Computed values

1. Cr2NiRh6 (#12): r²SCAN total magnetic moment per atom 0.2 Bohr magnetons per atom
2. Ba2PdCrO6 (#164): r²SCAN occupation n_5p per Ba atom 5.9, barycentre of the filled part of the Ba 5p band referenced to the valence band edge E_v -11.73 eV, occupation n_4d per Pd atom 7.9, barycentre of the filled part of the Pd 4d band referenced to the valence band edge E_v -4.88 eV, occupation n_3d per Cr atom 4.0, barycentre of the filled part of the Cr 3d band referenced to the valence band edge E_v -3.23 eV
3. CaIr5P2 (Immm): r²SCAN volume-specific absorption cross-section σ_abs/V of a small sphere in H₂O (400–700 nm) 13 μm²/μm³, volume-specific absorption cross-section σ_abs/V of a small sphere in H₂O (700–1350 nm) 5.1 μm²/μm³
4. BaAgNpO5 (#15): r²SCAN ΔE_hull 97 meV/atom, E_coh per atom 5.34 eV/atom, calculated density 6.57 g/cc, energy of formation including the spin-orbit interaction -2.448 eV/atom
5. Cs3AgHg2Cl8 (#164): r2SCAN+SOC VB spin splitting 0.00 meV, spin-splitting parameter α of the valence band 0.00 eV Å, spin splitting Δ_CB 0.00 meV, spin-splitting coefficient α_CB 0.00 eV Å
6. Na2LiInP2 (#72): r²SCAN NN In–P separation 2.61 Å, NN Li–P separation 2.64 Å, NN Na–P separation 2.91 Å
7. Ta4AlGe (#97): r²SCAN density of states at the Fermi energy including spin-orbit interaction 0.58 per eV per atom
8. KCdB3O6 (#15): r²SCAN energy separation between the two highest valence bands 0.01 eV